Computed values

With r2SCAN+rVV10, we obtain for Rb2LiTl2Cl5 (No. 83) a density of 4.64 g/cm³ and a cohesive energy of 3.24 eV/atom.

With DFT-r2SCAN, we obtain for TlWCl5 (No. 12) a magnetic moment of 0.00 μB/atom.

With DFT-r2SCAN, we obtain for Sc2MnSi2 (P4/mbm) a magnetic moment of 0.00 μB/atom.

With DFT-r2SCAN, we obtain for Sr2CuTiO5 (No. 123) a formation energy of -2.75 eV/atom.

With DFT-r2SCAN, we obtain for TiCoGe (P-62m) a formation energy of -0.57 eV/atom.

Calculations on CrVO4-type VPO4 with r2SCAN+U+rVV10 yield a magnetic moment of 0.00 μB/atom.

With DFT-r2SCAN, we obtain for MoReB (No. 127) a shear modulus of 171 GPa and a Young's modulus of 441 GPa.

With DD-RSH-CAM with spin-orbit coupling, we obtain for GaNbO4 (No. 113) a calculated excess of the least direct gap over the band gap by DD-RSH-CAM of 0.00 eV.

Calculations on Mn4Fe2Si3 (No. 38) with DFT-r2SCAN yield a volume of 12.5 Å³/atom.

With DFT-r2SCAN, we obtain for LuFe4As2 (No. 136) a largest atomic moment of 2.77 μB, a magnetisation of 1.18 T, a size of the spin polarisation at Fermi level of 65 % and a lead of parallel spins over the best other order of 58.7 meV per magnetic atom.

Calculations on InSiSe3 (No. 148) with DFT-r2SCAN yield an electronic permittivity by r2SCAN of 7.64.

Calculations on Sm5MgBi3 (P63/mcm) with DFT-r2SCAN yield a volume of 29.1 Å³/atom.